Simulation summary

CaTiO$_3$ perovskite, 1 Ca replaced by K and 1 Ti replaced by Nb, 8 formula units, single SQS, zero stress, space group P1
functional: GGA-PBEsol
remark: not checked against measurements
lowest Γ-point optical phonon frequency (40-atom cell, no LO-TO splitting): 74 1/cm
frequency of the highest zone-center optical mode (40 atoms per cell, no LO/TO splitting): 822 1/cm

B1 CaO with 4 substitutional Mg on the Ca sublattice per 16-formula-unit supercell, one SQS realization, zero-stress geometry, s.g. Cm
functional: GGA-PBEsol
remark: not checked against measurements
lowest Γ-point optical phonon frequency (32-atom cell, no LO-TO splitting): 85 1/cm
frequency of the highest zone-center optical mode (32 atoms per cell, no LO/TO splitting): 525 1/cm

rutile TiO2 with 2 Mg for Ti and 4 Sb for Ti in 12 formula units, lowest arrangement found, stress-free, space group Pmmn
functional: GGA-PBEsol
remark: not checked against measurements
lowest Γ-point optical phonon frequency (36-atom cell, no LO-TO splitting): 48 1/cm
frequency of the highest zone-center optical mode (36 atoms per cell, no LO/TO splitting): 798 1/cm

TiO$_2$ (anatase, 16 f.u.) with Ti partially replaced by 1 Y and 1 Sb, most stable configuration found, fully relaxed cell, C2 symmetry
functional: GGA-PBEsol
remark: not checked against measurements
lowest Γ-point optical phonon frequency (48-atom cell, no LO-TO splitting): 56 1/cm
frequency of the highest zone-center optical mode (48 atoms per cell, no LO/TO splitting): 826 1/cm

Zr-site co-substituted SrZrO$_3$ perovskite (1 Sc + 1 Ta, 8-f.u. cell), most stable ordering identified (P$\bar{1}$), optimized at zero stress
functional: GGA-PBEsol
remark: not checked against measurements; its force constants are noisier than usual
lowest Γ-point optical phonon frequency (40-atom cell, no LO-TO splitting): 69 1/cm
frequency of the highest zone-center optical mode (40 atoms per cell, no LO/TO splitting): 797 1/cm

Ruddlesden-Popper Ca4Hf3O10, (001) film at +2% biaxial strain, space group P21/c
functional: GGA-PBEsol
remark: not checked against measurements; the Ruddlesden-Popper cell can't hold tilts that may lower it
lowest Γ-point optical phonon frequency (34-atom cell, no LO-TO splitting): 61 1/cm
frequency of the highest zone-center optical mode (34 atoms per cell, no LO/TO splitting): 758 1/cm

a (100) superlattice of anatase TiO2 and GeO2, 2 and 2 cation planes in turn, stress-free, space group Pmna
functional: GGA-PBEsol
remark: not checked against measurements
lowest Γ-point optical phonon frequency (48-atom cell, no LO-TO splitting): 72 1/cm
frequency of the highest zone-center optical mode (48 atoms per cell, no LO/TO splitting): 822 1/cm

rocksalt MgO/ZnO (111) superlattice, fully relaxed R$\bar{3}$m cell, repeat of 3 + 1 cation layers
functional: GGA-PBEsol
remark: not checked against measurements
lowest Γ-point optical phonon frequency (32-atom cell, no LO-TO splitting): 123 1/cm
frequency of the highest zone-center optical mode (32 atoms per cell, no LO/TO splitting): 648 1/cm

Ruddlesden-Popper Sr5Ti4O13 with 4 Ca for Sr in 2 formula units, lowest arrangement found, stress-free, space group C2221
functional: GGA-PBEsol
remark: not checked against measurements
lowest Γ-point optical phonon frequency (44-atom cell, no LO-TO splitting): 31 1/cm
frequency of the highest zone-center optical mode (44 atoms per cell, no LO/TO splitting): 815 1/cm

perovskite BaTiO3 with 2 Pb for Ba in 8 formula units, one quasi-random cell, stress-free, space group Cm
functional: GGA-PBEsol
remark: not checked against measurements
lowest Γ-point optical phonon frequency (40-atom cell, no LO-TO splitting): 50 1/cm
frequency of the highest zone-center optical mode (40 atoms per cell, no LO/TO splitting): 776 1/cm